DFT results

When Si3Ge3P8 (Pm) is calculated with MACE-MPA-0 (machine-learned potential), the lowest q = 0 optical phonon frequency ν_opt (minus sign if imaginary) is -127.8 1/cm.
We ran MACE-MPA-0 (machine-learned potential) on Pb₂TiMnO₆ (P4/mmm, #123) and found that its lowest q = 0 optical phonon frequency ν_opt (minus sign if imaginary) is -136.9 1/cm.
When ordered ScIn₀.₅Ga₀.₅O₃ (P3̄m1, #164) (uniaxial strain ∥ [0001]: -1.5%) is calculated with PBE, the lowest q = 0 optical phonon frequency ν_opt (minus sign if imaginary) is 64.75 1/cm, the mean electronic dielectric constant ε∞ is 4.800 and the polarization-averaged long-wavelength refractive index is 2.191.
We ran PBEsol on rock-salt CsF (Fm-3m) (+3% biaxial strain in the (001) plane, other dimensions held) and found that its lowest q = 0 optical phonon frequency ν_opt (minus sign if imaginary) is 79.37 1/cm.